Calculated properties

Calculations on a (11-20) film of Pt2NiAg (about 8 Å thick, with Zn for the outermost Ag) with PBEsol yield a theoretical band-gap energy of 0.00 eV.
Calculations on HfTaN₂ (space group P3̄m1) with HSE12s yield a theoretical band-gap energy of 0.00 eV.